DFT results

Compound	Space group	Case	Method	Remark	Result
GaAlN2	P3m1	+3% biaxial strain in the (0001) plane, other dimensions held	HSE06@PBE	-	calculated direct band gap 3.675 eV
Pb2FeTaO6	P4/mmm	+2.4% biaxial strain in the (001) plane, other dimensions held	GGA-PBEsol	not the ground state	mean NN distance 2.134 angstrom; shortest Pb–neighbor distance in the first coordination shell 2.661 angstrom; distance from lead to the furthest atom in its first coordination sphere 3.045 angstrom
PbCdTe2	#8	-	DFT-LDA	doubtful	atomic volume 30 Å^3/atom
Al2NP	#160	+1% [1-100] uniaxial strain, lateral dimensions fixed	PET-OMAD-S (machine-learned potential)	-	minimum optical phonon frequency ω_min at the Γ point (imaginary modes negative) 151.2 cm-1
SnSi3C4	#156	-	GGA-PBEsol	-	enthalpy of formation 0.1 eV atom⁻¹
Pb3S2Se	#164	+1.5% [0001] uniaxial strain, lateral dimensions fixed	SevenNet-0 (machine-learned potential)	-	minimum optical phonon frequency ω_min at the Γ point (imaginary modes negative) 30.12 cm-1
Zn2SSe	#156	uniaxial [0001] strain of -2.25%	DFT-LDA	-	calculated bandgap energy 1.5 eV
HfZr3C4	#123	biaxial ε_∥ = +1%, (001) plane	PET-MAD-S 1.6 (machine-learned potential)	-	energy relative to the unstrained structure 3.970 meV atom⁻¹; average in-plane stress (σ_xx + σ_yy)/2 (tensile > 0) 4.797 GPa
SnGe2Si3N8	#5	+2% biaxial (001) strain at constant perpendicular cell length	HSE06@PBE	-	calculated bandgap energy 3.4 eV
Y2GeSiO7	C2/m	-	GGA-PBEsol	-	conduction-band effective mass 0.48 mₑ
Hf4Al3C6	#194	-	GGA-PBEsol	-	atomic volume 12 Å^3/atom
Ba3Nb2VO9	#164	-	r²SCAN	-	max. atomic spin moment m_s 2.340 μB